* clean TiN(100), reaction Ru(cymene)(chd) → Ru(chd)* + cymene* (Ru(cymene)(chd) = (1,3-cyclohexadiene)(p-cymene)ruthenium) at a full inhibitor layer of aniline (bound by aniline → C6H6N* + ½ H2; 4.5 per nm²), 1.78 nm² cell, gas at 10 Pa: transition-state theory on optB88-vdW//r2SCAN+rVV10 (remark: not checked against measurements; a surface atom is drawn up, over an unknown barrier; from a constrained structure, not a true saddle; its electronic state is in doubt; with estimated vibrations) Arrhenius activation energy of the reaction from the adsorbed state (250 °C) 5.88 eV, log10 of the rate constant of the reaction from the adsorbed state in s⁻¹ (250 °C) -44.0, log10 of the reaction probability per collision (250 °C) -56.1
* clean (110) surface of tungsten, reaction Hf(NMe2)4 → C8H23HfN4* + H* (by C-H scission; Hf(NMe2)4 = tetrakis(dimethylamido)hafnium) at a full inhibitor layer of (3-aminopropyl)triethoxysilane (bound by APTES → SiC7H18NO2* + C2H5O*; 1.3 per nm²), less one molecule per cell,, 1.48 nm² cell, gas at 10 Pa: transition-state theory on rev-vdW-DF2//r2SCAN+rVV10 (remark: not checked against measurements; an unconfirmed saddle; with estimated vibrations) Arrhenius activation energy of the reaction from the adsorbed state (250 °C) 0.57 eV, log10 of the rate constant of the reaction from the adsorbed state in s⁻¹ (250 °C) 7.6, log10 of the reverse rate constant in s⁻¹ (250 °C) 1.2, log10 of the reaction probability per collision (250 °C) 0.0
* amorphous HfO$_{2}$ with 6.7 OH/nm², reaction [C2H5O]* + Hf(NEtMe)4 → NEtMe* + [C2H5O]Hf(NEtMe)3 (Hf(NEtMe)4 = tetrakis(ethylmethylamido)hafnium) at a full inhibitor layer of ethanol (bound by EtOH + OH* → C2H5O* + H2O; 5.9 per nm²), less one molecule per cell,, 1.19 nm² cell, gas at 10 Pa: transition-state theory on optB88-vdW//r2SCAN+rVV10 (remark: not checked against measurements; crowded by its periodic images; from a constrained structure, not a true saddle; one patch of a glass that a learned potential made; with estimated vibrations) Arrhenius activation energy of the reaction from the adsorbed state (250 °C) 2.14 eV, log10 of the rate constant of the reaction from the adsorbed state in s⁻¹ (250 °C) -8.7
* methylated amorphous SiO2 (a model of SiOCH), with 2.8 Si-CH3 and 1.4 OH per nm², reaction O-H* + Si(NCO)4 → O-Si(NCO)3* + HNCO at a full inhibitor layer of (dimethylamino)trimethylsilane (bound by SiMe3(NMe2) + H* → SiC3H9* + C2H7N; 0.7 per nm²), 1.45 nm² cell, gas at 10 Pa: transition-state theory on HSE06-D3(BJ)//r2SCAN+rVV10 (remark: not checked against measurements; one patch of a glass that a learned potential made; the slab may have a lower form; with estimated vibrations) Arrhenius activation energy of the reaction from the adsorbed state (250 °C) 1.80 eV, log10 of the rate constant of the reaction from the adsorbed state in s⁻¹ (250 °C) -6.3, log10 of the reverse rate constant in s⁻¹ (250 °C) -4.3, Arrhenius activation energy of desorption of the gaseous product (250 °C) 0.27 eV, log10 of the rate constant of desorption of the gaseous product in s⁻¹ (250 °C) 12.6, log10 of the reaction probability per collision (250 °C) -17.0
* bare Ru(0001), reaction [C8H17O3P]H* + RuO4 → [C8H17O3P]ORuO2(OH)* at a full inhibitor layer of octylphosphonic acid (bound by OctPO3H2 → PC8H18O3* + ½ H2; 5.7 per nm²), 1.57 nm² cell, gas at 10 Pa: transition-state theory on optB88-vdW//r2SCAN+rVV10 (remark: not checked against measurements; with estimated vibrations) Arrhenius activation energy of the reaction from the adsorbed state (250 °C) 1.38 eV, log10 of the rate constant of the reaction from the adsorbed state in s⁻¹ (250 °C) -2.4, log10 of the reverse rate constant in s⁻¹ (250 °C) -3.6, log10 of the reaction probability per collision (250 °C) -9.7
* β-phase Si$_{3}$N$_{4}$ (0001) facet with areal densities [Cl] = 6.0 nm⁻² and [NH] = 6.0 nm⁻², reaction Cl* + Hf(NMe2)4 → NMe2* + HfCl(NMe2)3 (Hf(NMe2)4 = tetrakis(dimethylamido)hafnium), 1.50 nm² cell, gas at 10 Pa: transition-state theory on r2SCAN+rVV10 (remark: this method missed its lab check on sticking probabilities) Arrhenius activation energy of the reaction from the adsorbed state (250 °C) 2.04 eV, log10 of the prefactor of the reaction from the adsorbed state in s⁻¹ (250 °C) 8.6, log10 of the rate constant of the reaction from the adsorbed state in s⁻¹ (250 °C) -11.0, log10 of the reverse rate constant in s⁻¹ (250 °C) -17.9, log10 of the reaction probability per collision (250 °C) -25.3
* clean (111) surface of copper, reaction Co(CO)3(NO) → Co(CO)2(NO)* + CO* at a full inhibitor layer of aniline (bound by aniline → C6H6N* + ½ H2; 5.4 per nm²), 1.48 nm² cell, gas at 10 Pa: transition-state theory on r2SCAN+rVV10 (remark: not checked against measurements; a surface atom is drawn up, over an unknown barrier; an unconfirmed saddle; with estimated vibrations) Arrhenius activation energy of the reaction from the adsorbed state (250 °C) 2.48 eV, log10 of the prefactor of the reaction from the adsorbed state in s⁻¹ (250 °C) 12.5, log10 of the rate constant of the reaction from the adsorbed state in s⁻¹ (250 °C) -11.4, log10 of the reverse rate constant in s⁻¹ (250 °C) 11.6, log10 of the forward rate per site in s⁻¹, ignoring the reverse reaction (250 °C) -22.2